DFT (LDA) gives Ca1 Cu1 (space group #63) (on the lattice of CaAu) (remark: without LO-TO splitting) a highest zone-center phonon of 195 cm⁻¹.